When a free-standing (111) nanofilm (thickness 3.91 nm) of Al in Fm3̄m (17 monolayers, 300 K, transport along [101̄], projected onto atomic spheres) is calculated with r2SCAN, the share of the ballistic conductance (layer 1 from the top) is 7.0 %, the share of the ballistic conductance (layer 2 from the top) is 6.2 %, the share of the ballistic conductance (layer 3 from the top) is 5.9 %, the share of the ballistic conductance (layer 4 from the top) is 5.8 %, the share of the ballistic conductance (layer 5 from the top) is 5.7 % and the share of the ballistic conductance (layer 6 from the top) is 5.5 %. When an adlayer of MoCp on Si-terminated Mo3Si(110) (supercell area of 1.35 nm²) is calculated with optB88-vdW//rev-vdW-DF2 (remark: not checked against measurements; at best metastable in rev-vdW-DF2; lies above a mixture of thinner and denser layers in rev-vdW-DF2), the mean formation energy per adsorbate (3.7 per nm², against Mo(s), CH4(g) and H2(g)) is 5.04 eV. When the reaction RuCp2(g) + 25/3 O3(g) → Ru(s) + 10 CO2(g) + 5 H2O(g) is calculated with ωB97M-V with measured sublimation enthalpies (remark: this method missed its lab check), the reaction enthalpy at 298 K is -70.48 eV. We ran r2SCAN+rVV10 on EtOH adsorbed on Si0.5Ge0.5(100)-(2×1), with one Cl on each dimer atom (molecularly adsorbed at 0.82 per nm²) (remark: one random arrangement of the alloy) and found that its shortest hydrogen bond (O-H···Cl, from the adsorbate's H to the acceptor) is 2.38 Å, its largest change in C-O bond length on adsorption is 0.014 Å and its largest change in C-H bond length on adsorption is -0.010 Å. We ran r2SCAN on an In atom (bonded to 6 O; 3.91 Å from the defect) at an O vacancy (charge 0; the missing O was bonded to 1 In, 1 Ga and 1 Zn; nearest metals In at 1.7 Å, Zn at 2.0 Å, Ga at 2.1 Å, Zn at 2.8 Å and Ga at 3.1 Å) in a-InGaZnO₄ (cooling rate 3 K/ps) (remark: such values missed their lab check, which had only other elements; a learned potential made the glass; it may ionize in a larger cell) and found that its quadrupole coupling C_Q of ¹¹⁵In is 177 MHz and its field-gradient asymmetry η is 0.70. When a Ga atom (in CH3Ga; bonded to C, and to 2 N and Al of the surface) of reacted GaMe3 (split into CH3Ga (on Al and N) and 2 × CH3 (on Al)) on clean AlN(101̄0) surface (adsorbate coverage of 1.08 per nm²) is calculated with r2SCAN ΔSCF on r2SCAN+rVV10 geometries (remark: not checked against measurements; other products may be lower), the core-level Ga 2p3/2 binding-energy shift (relative to Ga bonded to 3 C in gaseous GaMe3) is -0.18 eV, the initial-state part of the Ga 2p3/2 shift (relative to Ga bonded to 3 C in gaseous GaMe3) is 1.30 eV and the final-state (screening) part of the Ga 2p3/2 shift (relative to Ga bonded to 3 C in gaseous GaMe3) is -1.48 eV. When a C atom (bonded to H, O and 2 C) of intact adsorbed AlMe2(OiPr) on bare CoSi2(111), ending in a Si-Co-Si trilayer (coverage 0.91 per nm²) is calculated with r2SCAN+rVV10 (remark: at best metastable, as a reacted form is lower), the bond length C-H is 1.10 Å, the bond length C-O is 1.48 Å, the bond length C-C is 1.51 Å and the height above the adsorbate-free surface's top heavy atom is 2.6 Å. We ran ωB97M-V/C-PCM//B3LYP-D4 on Si–C scission (cluster: Si(CH₃)₃-CH₃, model for: low-k OSG, etchant: HF, solvent: water) (direct mechanism with no adduct intermediate, 3 additional explicit waters, etchant concentration 1 mol/L) (remark: this method missed its lab check) and found that its Gibbs energy of the reactant complex relative to the separated reactants (25 °C) is 36.0 kJ/mol, its Gibbs energy of the first transition state relative to the separated reactants (H transfer, 25 °C) is 176.7 kJ/mol, its Gibbs energy of the intermediate relative to the separated reactants (with the bond whole, 25 °C) is 168.9 kJ/mol, its Gibbs energy of the second transition state relative to the separated reactants (Si-F forms and Si-C breaks, 25 °C) is 173.1 kJ/mol and its Gibbs energy of the product complex relative to the separated reactants (25 °C) is -82.5 kJ/mol.